DFT results

At the revPBE level, Ga at the Si position (Ga_Si) (site 3 of 4) in Hf1 Si4 Ti1 in Amm2 (25% Ga) shows an average DOS within approximately ±0.4 eV of the Fermi level of 0.303 states/eV per atom.